First-principles data

- electron-impact fragmentation of XeF4 gas into the cation XeF3⁺ and the atomic anion F⁻: r²SCAN-D4//ωB97X-D3(BJ) (remark: not checked against measurements) thermodynamic threshold energy at 0 K 9.98 eV
- TaC in Fm-3m, cobalt diffusion via vacancies, on C's site, paired with a vacancy of C: optB86b-vdW on r²SCAN geometries (remark: not checked against measurements) solute–vacancy binding energy (positive = attractive) 0.09 eV
- a free-standing (100) film of 6 cation layers cut from antipolar orthorhombic (Pbca) HfO2, indexed on a 10.0 × 5.2 × 5.0 Å cell, with 1 × (3 O replaced by 2 N) on each face per 26 Å² cell: r²SCAN+rVV10 (remark: not checked against measurements) mean Bader charge of the cations in cation layer 1, counted inward from the surface and averaged over the two faces 2.45 e, mean Bader charge of the cations in cation layer 2, counted inward from the surface and averaged over the two faces 2.56 e, mean Bader charge of the cations in cation layer 3, counted inward from the surface and averaged over the two faces 2.66 e
- clean CoSi2(111) surface with Si–Co–Si trilayer termination, surface Si atom (bonded to 3 Co and 2 Si, and to O of the adsorbate; level with the adsorbate-free surface's top heavy atom; one of 2 alike) beside intact adsorbed Si(OEt)4, coverage 0.91 per nm²: r²SCAN ΔSCF on r²SCAN+rVV10 geometries (remark: its lab check passed, but had no case like this) Si 2p3/2 BE (vs. E_F, one-point calibration to experiment) 99.72 eV, Si 2p3/2 binding energy shift relative to the substrate peak 0.33 eV, initial-state contribution to the Si 2p3/2 core-level shift relative to the substrate peak 0.30 eV, final-state (screening) contribution to the Si 2p3/2 binding energy shift from the substrate line 0.03 eV
- *CH4 → *CH3 + *H on the Al/Sc-terminated Al3Sc(111) facet: rev-vdW-DF2 d(C–H) at the transition state for the bond being cleaved 1.77 Å, imaginary frequency of the transition state (magnitude, rigid slab) 725 cm-1, Bader charge on the adsorbate in the transition state (net) -0.93 e, ZPE correction to the forward barrier -0.19 eV
- amorphous In-Ga oxide (In:Ga = 1:2), O atom (bonded to 2 In and 2 Ga at 1.82 to 2.62 Å), defect-free, quenched sample 2: r²SCAN with semicore states (remark: such values missed their lab check; a learned potential made the glass; the sign means little, as η is near 1) ¹⁷O C_Q -3.43 MHz
- O2 interstitial in amorphous InGaZnO4 with a low mass density of 5.24 g cm⁻³, at a site beside a void where it rests at charge 0 as a triplet O2 molecule, with O bonded to no metal, and O bonded to no metal, Fermi level at the conduction band minimum, against O2 gas: HSE (remark: a learned potential made the glass; not checked against measurements, and a related check on crystals missed; without dispersion; one site in one model; includes a lasting rearrangement of the glass) defect formation energy, q = -1 -0.54 eV, defect formation energy, q = -2 -0.77 eV
- the gas-phase reaction NCCHO → HCN + CO: transition-state theory on r²SCAN-D4//PBE0-D3(BJ) with Lindemann falloff (remark: the same calculation in ωB97M-V missed its lab check on main-group rates) base-10 logarithm of the reaction rate constant in s⁻¹ at 300 °C in N2 at 100 Pa -10.7
- adsorbed layer of CN on Si-terminated MnP-type RhSi(011), indexed with b < a < c, 1.58 nm² cell: rev-vdW-DF2 (remark: not checked against measurements; the surface itself rearranges; at best metastable in rev-vdW-DF2; may be far too high, as forms that rebuild the surface were set aside) E_f/adsorbate (mean) at 12.6 per nm², gas references CH4, NH3 and H2 3.30 eV
- reaction RuF2(NH2)⁺(g) → RuF2(g) + NH2⁺(g): ωB97M-V//ωB97X-D3(BJ) (remark: not checked against measurements) dissociation energy at 0 K 4.30 eV
- methylated amorphous SiO2 (a model of SiOCH), with 2.8 Si-CH3 and 1.4 OH per nm², reaction O-H* + RuCpEt(CO)2 → O-RuEt(CO)2* + CpH (RuCpEt(CO)2 = dicarbonyl(cyclopentadienyl)(ethyl)ruthenium) at a full inhibitor layer of bis(dimethylamino)dimethylsilane (bound by SiMe2(NMe2)2 + H* → SiC4H12N* + C2H7N; 0.7 per nm²), 1.45 nm² cell: optB88-vdW//r²SCAN+rVV10 (remark: not checked against measurements; one patch of a glass that a learned potential made; the slab may have a lower form) transition-state level, with the zero of energy at the separated reactants 0.81 eV, activation barrier relative to the adsorbed state 1.69 eV, change in transition-state energy on inhibition, inhibited minus uninhibited, most favourable site on each surface 0.54 eV, reaction energy with the products still adsorbed, referenced to the separated reactants 0.49 eV, reaction energy including product desorption, relative to the separated reactants 1.39 eV
- O vacancy occupied by two H in amorphous In-Ga-Zn oxide with In:Ga:Zn = 5:1:6: r²SCAN (remark: a learned potential made the glass; not checked against measurements) spread (1σ) over sites in the smallest single-hop diffusion barrier of H among the cations, charge state 0 0.46 eV
- the reaction AlH(N(CH3)2)* → AlH* + N(CH3)2* on Al-terminated γ-TiAl(110): rev-vdW-DF2 d(Al–N) at the transition state for the bond being cleaved 3.31 Å, imaginary frequency of the transition state (magnitude, rigid slab) 67 cm-1, Bader charge on the adsorbate in the transition state (net) -0.95 e, ZPE correction to the forward barrier -0.04 eV
- gaseous B(NHMe)3, name: tris(methylamino)borane: B2GP-PLYP-D3(BJ)//ωB97X-D3(BJ) (remark: not checked against measurements) adiabatic ionization energy (AIE) 8.01 eV
- CsCl-type NiAl(110) / C11b WSi2(110) junction, listed from the bottom up, matched at 8:5 surface cells, strained by up to 1.6%, each crystal's close-packed rows turned from the last one's by 24°: LAK + Landauer transport (remark: the same calculation in r2SCAN missed its lab check on sharp joins of pure metals; an idealized interface; sensitive to the cell, as the crystal has few channels) specific resistance 9.44 fΩ m², average interface reflection coefficient for electrons coming from the NiAl below 93.0 %, mean interface reflection probability for electrons from the upper WSi2 44.2 %, G/A (Landauer) 0.07269 ×10¹⁵ S/m²
- gas-phase reaction TiCp(NMe2)3 + H2O → TiCp(NMe2)2(OH) + HNMe2: PBE0-D3(BJ) (remark: not checked against measurements; the barrier from the reactants' complex may be much higher) ΔH‡ (298 K), one step, relative to separated reactants 21.9 kJ mol⁻¹, ΔS‡ (298 K, 1 bar), one step, relative to separated reactants -180 J/(mol K)
- diamond-cubic Ge in Fd-3m, Ge_i, at the measured lattice, charge +1, spin 1/2, about Cs symmetry, nucleus: Ge with 6 Ge at 2.47 to 2.88 Å, part of the defect, 2.49 Å from the atom with the most spin: r²SCAN on HSE06 geometries (remark: this charge is never the stable one; the isotropic part lacks core polarization) ⁷³Ge isotropic HF parameter a 4.12 MHz, ⁷³Ge axial hyperfine parameter b (defined by A∥ = a + 2b) -4.79 MHz
- gaseous MnCl(CO)5⁺, doublet, cation of: pentacarbonylchloromanganese: PBE0-D3(BJ)//ωB97X-D3(BJ) (remark: a ground state's spin is unsure) electronic energy of the sextet relative to the doublet 0.38 eV
- HfZrO4 in Pc, Al_Zr-H_i complex, polar orthorhombic phase, Hf and Zr in alternate (001) planes, charge -2, atom: Hf with 1 H at 1.99 Å and 7 O at 2.03 to 2.36 Å, 2.0 Å from the defect: r²SCAN ΔSCF (remark: such values missed their lab check, which had only other elements; the frozen core may make Hf's shifts 10 to 20% too large) Hf 4f BE shift vs. pristine crystal -0.49 eV, initial-state contribution to the Hf 4f core-level shift relative to the perfect crystal -0.36 eV, final-state contribution to the Hf 4f core-level shift relative to the perfect crystal -0.13 eV
- the aqueous oxidation of the Si-H bond of Si(OSiH3)3-H (a cluster model of silicon's native oxide) by H2O2 with F⁻, 3 further explicit waters, etchant at 1 mol/L, its parts already together, multistep oxidation: PBE0-D3(BJ)/SMD//B3LYP-D4 (remark: this method missed its lab check) activation free energy at 25 °C (largest rise from the reactants or any earlier minimum) 89.3 kJ mol⁻¹, common logarithm of the transition-state theory (TST) rate per bond per second with 1 molar pre-associated etchant at 25 °C -2.8
- AlHCl adsorbed on Al/Rh-terminated RhAl(110): r²SCAN+rVV10//rev-vdW-DF2 (remark: the same calculation in rev-vdW-DF2 missed its lab check; a bond is so stretched that an adsorbate may be little more than its pieces) formation energy using bulk aluminum and the gas-phase HCl molecule as references -3.27 eV
- amorphous TiO2 surface with an OH density of 4.1 nm⁻², reaction [C6H6N]* + TiCl4 → Cl* + [C6H6N]TiCl3 at a full inhibitor layer of aniline (bound by aniline + OH* → C6H6N* + H2O; 2.7 per nm²), 1.46 nm² cell, gas at 10 Pa: transition-state theory on optB88-vdW//r²SCAN+rVV10 (remark: not checked against measurements; a lower path may exist; from a constrained structure, not a true saddle; one patch of a glass that a learned potential made; the products lie above the transition state; the top may be a constrained point on the way into the layer; with estimated vibrations) decadic logarithm of the rate coefficient in s⁻¹ for reaction out of the adsorbed state at 250 °C 0.0
- beta-Ga2O3 in C2/m, C on O's site next to N on O's site, in its lowest form at each charge: HSE (remark: not checked against measurements) relaxation volume for q = +1, E_F at the VBM 6.3 Å³, ΔV_rel (q = +1, E_F = E_C) 13.7 Å³, slope of defect formation energy vs. (001) biaxial tensile strain, charge state +1, Fermi level at VBM -55 meV/%, dE^f/dε under [100] uniaxial tension, charge state +1, E_F = E_V 50 meV/%
- *Al(CH3)F2 → *Al(CH3)F + *F on the Al/Ni-terminated NiAl(110) facet: harmonic transition-state theory on r²SCAN+rVV10//rev-vdW-DF2 (remark: the same calculation in rev-vdW-DF2 missed its lab check on barriers) log10 of the forward rate constant in s⁻¹ at 200 °C 4.4, log10 of the forward rate constant in s⁻¹ at 300 °C 5.9, log10 of the forward rate constant in s⁻¹ at 400 °C 7.0, 300 °C reverse rate constant per site at unit coverages, log10(k/s⁻¹) 11.8, reactive sticking coefficient at 300 °C (log10) 0.0
- solution-phase reaction H2O + SiH(GeH3)(SiH3)2 → Si(OH)(GeH3)(SiH3)2 + H2 (solvent: water), undissociated molecules at 1 mol/L in pure water, no explicit solvent: ωB97M-V/C-PCM//B3LYP-D4 (remark: checked against only a few measurements) reaction Gibbs energy Δ_rG at 25 °C -43.1 kJ mol⁻¹
- W in Im-3m, under a constant hydrostatic tension of 2 GPa, in tension along [100], other stresses relaxed, stress and strain counted from the hydrostatic state: r²SCAN ΔH at tensile strain ε = 15% 310.9 meV atom⁻¹, ΔH at tensile strain ε = 17.5% 383.4 meV atom⁻¹, ΔH at tensile strain ε = 20% 451.8 meV atom⁻¹
- wurtzite GaN in P63mc, F_N, net spin 1 μB at charge +1 and 0 μB at charge 0: HISS (remark: one charge is never the lowest (negative U); such barriers missed their lab check, and real ones can be far lower) classical electron capture barrier at charge +1 from the configuration coordinate diagram 0.00 eV, Marcus activation energy for electron capture by the defect in charge state +1 0.01 eV, classical hole capture barrier at charge 0 from the configuration coordinate diagram 0.67 eV, ΔE_b for h⁺ capture (Marcus), initial charge state 0 0.59 eV
- Ni in Fm-3m, migration of the fluorine interstitial, ferromagnetic: RPBE + harmonic transition-state theory (remark: not checked against measurements; most of the impurity would be trapped at vacancies, so a measured diffusivity would be lower) common logarithm of the diffusion constant in m² s⁻¹ at 100 °C -12.4, common logarithm of the diffusion constant in m² s⁻¹ at 400 °C -9.7, common logarithm of the diffusion constant in m² s⁻¹ at 800 °C -8.4, effective activation energy of diffusivity, −k_B d(ln D)/d(1/T), at 400 °C 0.45 eV, log10 of the diffusion pre-exponential factor D_0 (m²/s) at 400 °C -6.3
- gaseous nBuSH, name: 1-butanethiol: ωB97M-V//ωB97X-D3(BJ) IE_v 9.13 eV, adiabatic ionization energy (AIE) 8.96 eV
- gaseous GaMe(NEt2)⁻, anion of: (diethylamido)(methyl)gallium: ωB97M-V//ωB97X-D3(BJ) GS spin multiplicity 1
- isolated neutral Ga–W atom pair, lowest electronic state found: scalar-relativistic r²SCAN HOMO eigenvalue at an interatomic distance of 0.35 Å -5.69 eV, HOMO eigenvalue at an interatomic distance of 0.4 Å -5.16 eV, HOMO eigenvalue at an interatomic distance of 0.45 Å -5.10 eV, HOMO eigenvalue at an interatomic distance of 0.5 Å -5.20 eV, HOMO eigenvalue at an interatomic distance of 0.6 Å -4.72 eV, HOMO eigenvalue at an interatomic distance of 0.7 Å -4.59 eV
- ligand exchange between [SbF3(OH)3]⁻ and HF yielding [SbF4(OH)2]⁻ and H2O in aqueous solution: DLPNO-CCSD(T)/CBS//B3LYP-D4 plus ωB97M-V/SMD solvation with no outer waters (remark: not checked against measurements, and ωB97M-V/SMD's mean absolute error on binding constants is 8.1 log units) logarithm of the equilibrium constant (log_10 K) at 25 °C 5.6